When Pd on Ge's site in Ge4Se3S (P-1) (an ordered alloy, on the 2i site with 1 S + 2 Se neighbours at a mean 2.53 Å) is calculated with r2SCAN+rVV10 (remark: the spin is unsure), the no. of unpaired electrons for defect charge 0 is 0.0, the no. of unpaired electrons for defect charge -1 is 1, the no. of unpaired electrons for defect charge -2 is 0.0 and the Pd local moment for q = -1 (PAW sphere) is 0.34 μ_B.

We ran r2SCAN+rVV10 on a free-standing (100) film of 6 cation layers cut from polar orthorhombic (Pca21) ZrO2 (polar axis c, with 1 × (3 O replaced by 2 N) on each face per 26 Å² cell) (remark: not checked against measurements; the bare film is only metastable) and found that its energy of the substituted film plus released H2O minus that of the bare film plus consumed NH3, per 3 O replaced by 2 N is 5.426 eV and its ionisation energy change ΔIE from the bare film (bulk band-edge reference, two-face average) is 0.22 eV.